Within PBEsol, the band of the symmetric C-H stretch of CH3 bonded to O (one mode per cell) at the reacting site after the step O-H* + SiMe3(OMe) → O-SiMe2(OMe)* + CH4 on Q³ α-cristobalite SiO2(101) surface (4.9 SiOH nm⁻²) (1.6 nm² surface cell) (remark: not checked against measurements; the product may have lower forms) is found to have an infrared intensity (per cell, field normal to the surface) of 23 km/mol.
The band of the antisymmetric Ge-H stretch of GeH2 bonded to Ge (one mode per cell) at the reacting site after the step Ge2H6(g) → Ge2H5* + H* (at neighbouring atoms of two dimers in one row (bare Si and bare Ge)) on Si(001)-2×1 surface without adsorbates (2.4 nm² surface cell) was studied in PBEsol (remark: not checked against measurements; the product may have lower forms), where its infrared intensity (per cell, field normal to the surface) equals 0.2 km/mol.
The band of the Ga-O stretch of O bonded to Ga and Si (mixed with the Si-O stretch of O bonded to Ga and Si; one mode per cell) at the reacting site after the step O-H* + SiH3(NiPr2) → O-SiH3* + HNiPr2 on amorphous InGaZnO4 with 6.9 OH/nm² (1.2 nm² surface cell) was studied in r2SCAN+rVV10 (remark: not checked against measurements; one small patch, and a learned potential made the glass; the product may have lower forms), where its infrared intensity (per cell, field normal to the surface) equals 3.6 km/mol.